First-principles data

[HSE06] Pb₂PdCl₆ (P2₁/c), (001) surface, 16.1 Å slab: conduction band minimum below the vacuum level = 4.26 eV
[r2SCAN] Sc₆Cu₂O (P2₁/c), neutral missing oxygen atom (V_{O}), 36 atoms per supercell, pure elements as reference: formation enthalpy = 6.80 eV
[optB88-vdW] PdZnIn₄ (P4/mmm), thallium replacing indium (Tl_{In}), 1 out of 16: DOS near EF (about ±0.4 eV) = 0.346 states/eV per atom
[GAM] B2 MnPd, sodium replacing palladium (Na_{Pd}), 1 out of 16: DOS near EF (about ±0.4 eV) = 0.562 states/eV per atom, net spin magnetization integrated over the cell = 0.000 μ_B, largest on-site spin moment = 4.185 μ_B
[PET-MAD-S 1.6+D3(BJ) (machine-learned potential)] Cd₄ZnSeTe₄ (I4̄m2), (100) surface, 4.5 Å slab: surface energy = 0.36 J/m²
[MACE-MPA-0 (machine-learned potential)] InGaTe (P3m1), (112̄0) surface, 8.3 Å slab: surface energy = 0.26 J/m²
[PBEsol] TaNbCrRu (P4mm): c13 = 157.6 GPa, c33 = 445.1 GPa, c44 = 69.48 GPa, Poisson's ratio (Voigt–Reuss–Hill average) = 0.332, longitudinal sound velocity vl (polycrystalline) = 5.638 km s⁻¹, aggregate shear-wave velocity VS = 2.825 km s⁻¹
[SG4] Y8Si3Te3Se (R-3m), neutral H interstitial, 30-atom cell, from the pure elements (remark: doubtful: it includes the strain energy of another functional's geometry): formation enthalpy = -0.53 eV
[HSE06] Nb₅Al (C2/m), cadmium replacing aluminum (Cd_{Al}), 1 out of 4: DOS near EF (about ±0.4 eV) = 0.731 states/eV per atom
[LDA] ScNiAl (P6̄2m) (remark: doubtful: it includes the strain energy of another functional's geometry): formation enthalpy = -0.67 eV atom⁻¹
[PBEsol] Co2FeSi (Fm-3m), Mg substituting for Si, 1 in 8: net spin magnetization integrated over the cell = 42.22 μ_B, largest on-site spin moment = 2.720 μ_B
[PBEsol] Zr₃PdNi₃As₄ (Pm), neutral palladium-on-nickel antisite (Pd_{Ni}) (11-fold site), 33-atom simulation cell: DOS near EF (about ±0.4 eV) = 0.383 states/eV per atom
[HSE06] Ba₄SiGe₇ (R3): excess enthalpy over a mechanical mixture of P4332 BaSi₂ and P4332 BaGe₂ = 2.062 meV atom⁻¹
[MS-PBEl] La₂PdZn (P2₁/m): DOS near EF (about ±0.2 eV) = 0.865 states/eV per atom
[r2SCAN] dilanthanum triselenide (P2₁/m), (110) surface, 11.3 Å slab: conduction band minimum below the vacuum level = 4.11 eV
[r²SCAN+D3(BJ)] NaGaGeO₄ (I4̄), neutral oxygen interstitial (Oᵢ), 35 atoms per supercell, pure elements as reference: formation enthalpy = 1.59 eV